Compound	Case	Functional	Remark	Nuclear quadrupole coupling constant C_Q of ¹⁷O [MHz]
amorphous-phase InGaZnO₄	O atom (bonded to 3 Ga; 3.95 Å from the defect) at an O vacancy holding one H (charge +1; as H on metal; the missing O was bonded to 1 In and 2 Zn; nearest metals Zn at 2.0 Å, In at 2.1 Å, Zn at 2.3 Å, Ga at 2.8 Å and Ga at 3.0 Å)	LAK on r²SCAN geometries	such values missed their lab check; a learned potential made the glass	4.87